A surface Hf atom (bonded to 8 O; 4.2 Å below the adsorbate-free surface's top heavy atom) beside reacted F2 (split into 2 × F (on Hf)) on monoclinic HfO2(001) hydroxylated to 7.6 bridged OH groups/nm² (surface concentration Γ = 0.95 nm⁻²) was studied in PBEsol ΔSCF on r2SCAN+rVV10 geometries (remark: its lab check passed, but had no case like this; other products may be lower; less sure for a transition metal in a compound), where its Hf 4f7/2 relative binding energy (substrate line set to zero) equals 0.20 eV.